Calculated properties

At the r²SCAN level, Ta3GaC (Cmcm) shows a Drude plasma energy ħΩ_p of 3.39 eV, a square root of the mean-square Fermi velocity of 4.14 ×10⁵ m/s, a ρ0λ product of 19.1 ×10⁻¹⁶ Ω m², a lowest free-carrier plasma energy of 2.70 eV, a maximum Drude plasma frequency of 3.89 eV and a resistivity–mean free path product along the best axis of 15.3 ×10⁻¹⁶ Ω m².
According to r²SCAN, Co2MnSe4 (C2/m) has a Co magnetic moment of 0.54 μ_B and a Mn magnetic moment of 4.10 μ_B.
At the r²SCAN level, MgRhPt2 (P4/mmm) shows a ρλ product along the least favorable axis of 8.49 ×10⁻¹⁶ Ω m².
According to r²SCAN, Mo3FeB3 (Cmcm) has an average Bader volume of Mo of 12.5 Å³, an average Bader volume of Fe of 9.9 Å³ and an average Bader volume of B of 8.2 Å³.
At the GW (G₀W₀@r2SCAN) level, Mg5Se4S (Immm) shows a calculated smallest direct gap of 3.64 eV, a VBM quasiparticle weight Z of 0.80, a renormalisation factor Z at the conduction-band minimum of 0.82, a bandgap calculated with spin–orbit coupling (SOC) of 3.54 eV and a calculated min. direct gap (incl. SOC) of 3.60 eV.
At the r²SCAN level, SrAuGe (P-6m2) shows a shear modulus of elasticity of 26.4 GPa, a Young's modulus of elasticity of 68.7 GPa, a Poisson's ratio ν of 0.30, a calculated density of 7.82 g cm⁻³, a B of 51.1 GPa and an elastic anisotropy (universal index) of 1.2.
At the r²SCAN level, CoPd2Te2 (Ibam) shows a Drude plasma energy ħΩ_p of 2.87 eV, a square root of the mean-square Fermi velocity of 4.07 ×10⁵ m/s, a ρ0λ product of 26.2 ×10⁻¹⁶ Ω m², a lowest free-carrier plasma energy of 2.73 eV, a maximum Drude plasma frequency of 3.14 eV and a resistivity–mean free path product along the best axis of 24.5 ×10⁻¹⁶ Ω m².
According to r²SCAN, Zr20Sn13 (P2/m) has an average Bader volume of Zr of 18.1 Å³ and an average Bader volume of Sn of 29.9 Å³.
At the r2SCAN+rVV10 level, CsPaOBr4 (C2/m) shows an average Bader volume of Cs of 36.9 Å³, an average Bader volume of Pa of 18.0 Å³, an average Bader volume of O of 16.7 Å³ and an average Bader volume of Br of 38.6 Å³.
At the r2SCAN+U level, Cs2LiWF6 (Pmmn) shows a CBM effective mass of 0.50 m₀.
According to r2SCAN+rVV10, CuAsO2 (P-1) has a conduction-band effective mass at 8° from the normal to the (001) plane of 0.62 m₀, an effective mass of electrons at an angle of 14° to [1−10] of 0.99 m₀ and an effective mass of electrons at an angle of 18° to [110] of 2.7 m₀.
At the r²SCAN level, Pd15AlSn4 (P4/mmm) shows a calculated band gap Eg of 0.0 eV.
At the r2SCAN+rVV10 level, Na4Ho3YSe8 (R-3m) shows an electron effective mass for density of states calculations of 1.2 m₀, a conduction-band effective DOS at 300 K of 3.3e+19 per cm³, an E_CB2 − E_CB1 of 0.00 eV, an effective mass (holes) of 0.74 m₀, an effective hole mass for density of states calculations of 1.5 m₀ and a 300 K effective density of valence-band states NV of 4.4e+19 per cm³.
According to r²SCAN, SrAl2Ge2 (Pnma) has a lightness in the CIE L*a*b* color space of 78, a CIE 1976 a* coordinate of 1, a yellowness (b*) of -4 and a CIELAB chroma of 4.
According to r²SCAN, Pt4Ge3Si (Pm) has a first-neighbor distance r(Pt–Si) of 2.39 angstrom and a first-neighbor distance r(Pt–Ge) of 2.48 angstrom.
At the r²SCAN level, SrGe6N8 (Imm2) shows a B of 118 GPa.
According to r²SCAN, RhPdInSn (F-43m) has a shear modulus of elasticity of 30.1 GPa, a Young's modulus of elasticity of 84.4 GPa, a Poisson's ratio ν of 0.40, a calculated density of 10.7 g cm⁻³, a B of 145 GPa and an elastic anisotropy (universal index) of 0.73.
According to r2SCAN+rVV10, Cs2Li2GeS4 (P-1) has a centroid of the occupied S 3p PDOS (E_VBM = 0) of -1.37 eV.
At the r²SCAN level, ZrAgZnSn (Pmmm) shows a heat of formation of -0.3 eV per atom.
According to r2SCAN+U, Na3NpCl6 (R-3) has a volume per atom of 28 Å^3/atom.
At the r2SCAN+rVV10 level, CeSeCl (P2_1/c) shows a volume per atom of 30 Å^3/atom.
At the r2SCAN+U level, BiCu2O2(PO4) (Pnma) shows a first-neighbor distance r(P–O) of 1.52 angstrom, a first-neighbor distance r(Cu–O) of 1.93 angstrom and a first-neighbor distance r(Bi–O) of 2.21 angstrom.
At the r2SCAN+rVV10 level, CuAu2InO6 (C2/c) shows a single-crystal elastic constant C46 of 20.3 GPa.
At the r2SCAN+rVV10 level, C12H18N2O4 (P21) shows a volume per atom of 8 Å^3/atom.